Calculated properties

The (101) surface of Fe2GeO5 in Ima2 was studied in r2SCAN (remark: may be polar), where its surface energy equals 0.9 J/m².
a (101)-oriented ZnAl2S4 surface in I-4 was studied in r2SCAN (remark: may be polar), where its surface energy equals 0.7 J/m².
The (11-1) surface of TcAs4 in C2/c was studied in r2SCAN (remark: may be polar), where its surface energy equals 0.9 J/m².
The (11-1) surface of CaMnZnP2 in P2/m was studied in r2SCAN, where its surface energy equals 0.7 J/m².